compound & system & functional & remark & result \\
\hline
amorphous In-Ga-O with In:Ga = 2:1 & O atom (bonded to 3 In; 2.33 Å from the defect) at an O vacancy (charge +2; the missing O was bonded to 3 In and 1 Ga; nearest metals In at 2.4 Å, Ga at 2.5 Å, In at 2.5 Å, In at 2.6 Å and Ga at 3.3 Å) & HSE06 on r2SCAN geometries & such values missed their lab check; a learned potential made the glass; includes a lasting rearrangement of the glass & quadrupole coupling C_Q of ¹⁷O 6.98 MHz \\
amorphous Ga-Zn-O with Ga:Zn = 2:1 & O atom (bonded to 2 Ga and 1 Zn; 3.47 Å from the defect) at interstitial H (charge -1; as a hydroxyl; nearest metals Ga at 2.5 Å, Zn at 2.5 Å, Ga at 2.5 Å, Ga at 2.7 Å and Ga at 2.8 Å) & LAK on r2SCAN geometries & such values missed their lab check; a learned potential made the glass; metals trap two of the electrons & quadrupole coupling C_Q of ¹⁷O 4.23 MHz \\
amorphous In-Zn-O with In:Zn = 1:2 & O atom (bonded to 1 In and 2 Zn; 3.83 Å from the defect) at interstitial H (charge +1; as a hydroxyl; nearest metals Zn at 2.5 Å, Zn at 2.5 Å, Zn at 2.7 Å, Zn at 2.7 Å and In at 2.8 Å) & HSE06 on r2SCAN geometries & such values missed their lab check; a learned potential made the glass & quadrupole coupling C_Q of ¹⁷O 4.51 MHz \\
amorphous Ga-Zn-O with Ga:Zn = 1:2 & O atom (bonded to 4 Zn at 1.91 to 2.17 Å), defect-free, quenched sample 3 & r²SCAN & such values missed their lab check; a learned potential made the glass & quadrupole coupling C_Q of ¹⁷O 1.40 MHz; field-gradient asymmetry η 0.69 \\